{"formula": "Rb₂AcBiSe₄", "sg": "P2/m", "xc": "r²SCAN+rVV10 shifted to the HSE06 gap", "n(0)": 2.52, "high-frequency dielectric constant": 6.37, "n at 589 nm": 2.80, "optical anisotropy Δn in the long-wavelength limit": 0.218, "birefringence at a wavelength of 589 nm": 0.363, "direct-transition absorption onset at α = 1 × 10⁴ cm⁻¹ [eV]": 2.66}
{"formula": "Cs2Cd2SeS2", "sg": "C2/m", "xc": "r²SCAN+rVV10 shifted to the HSE06 gap", "n(0)": 2.16, "high-frequency dielectric constant": 4.65, "n at 589 nm": 2.31, "optical anisotropy Δn in the long-wavelength limit": 0.146, "birefringence at a wavelength of 589 nm": 0.206, "direct-transition absorption onset at α = 1 × 10⁴ cm⁻¹ [eV]": 2.29}
{"formula": "BaRu(BO3)2", "sg": "R-3", "xc": "r²SCAN shifted to the HSE06 gap", "n(0)": 2.13, "high-frequency dielectric constant": 4.54, "n at 589 nm": 4.24, "optical anisotropy Δn in the long-wavelength limit": 0.380, "birefringence at a wavelength of 589 nm": 3.085, "direct-transition absorption onset at α = 1 × 10⁴ cm⁻¹ [eV]": 2.10}
{"formula": "C18H18O2", "sg": "P-1", "xc": "r²SCAN+rVV10 shifted to the HSE06 gap", "n(0)": 1.75, "high-frequency dielectric constant": 3.07, "n at 589 nm": 1.79, "optical anisotropy Δn in the long-wavelength limit": 0.367, "birefringence at a wavelength of 589 nm": 0.412, "V-number": 26}